Simulation summary

formula, symmetry, case, theory, result, observed
Ag2NiSn, "Pm, No. 6", -, r²SCAN, "near-Fermi-level density of states (DOS, window half-width ≈ 0.2 eV) 0.372 states/eV per atom", -
Sb, Im-3m, -, PBE, "near-Fermi-level density of states (DOS, window half-width ≈ 0.2 eV) 0.636 states/eV per atom; average Fermi velocity 14.02 10⁵ m/s; VRH shear modulus G 19.70 GPa; E_VRH 53.06 GPa; Poisson's ratio (Voigt–Reuss–Hill average) 0.347; longitudinal sound speed in the polycrystalline material 3.409 km s⁻¹", "Sb (R-3m): Young's modulus 77.9 GPa (298 K); Sb (rhombohedral, R-3m): Poisson's ratio 0.33 (polycrystal, derived from measured elastic moduli), longitudinal speed of sound 3140 m/s (293 K); Sb (trigonal, R-3m): shear modulus 20 GPa"
Pb5C3Ge2, P3m1, at 3 GPa, PBEsol, "near-Fermi-level density of states (DOS, window half-width ≈ 0.2 eV) 0.274 states/eV per atom", -
Ta2Nb2CN3, P4/mmm, at 6 GPa, r²SCAN, "near-Fermi-level density of states (DOS, window half-width ≈ 0.2 eV) 0.444 states/eV per atom", -
Ni3Pt, "Pm-3m, No. 221", on the lattice of Ni3Fe, AM05, "near-Fermi-level density of states (DOS, window half-width ≈ 0.2 eV) 1.716 states/eV per atom; DOS spin polarization near E_F -38.55 %; largest local magnetic moment (spin contribution) 0.448 μB", -
AgIn, "P4/mmm, No. 123", -1% biaxial strain in the (100) plane, PBE, "near-Fermi-level density of states (DOS, window half-width ≈ 0.2 eV) 0.332 states/eV per atom; average Fermi velocity 12.03 10⁵ m/s; energy difference ΔE with respect to the unstrained lattice 0.270 meV per atom; mean in-plane stress (negative in compression) -0.231 GPa", -
TaMoTe4, "P-6m2, No. 187", +2.4% biaxial strain in the (0001) plane, LDA (VWN), "near-Fermi-level density of states (DOS, window half-width ≈ 0.2 eV) 0.529 states/eV per atom", -
PbWSe4, P2/m, -, LDA (VWN), "near-Fermi-level density of states (DOS, window half-width ≈ 0.2 eV) 0.352 states/eV per atom", -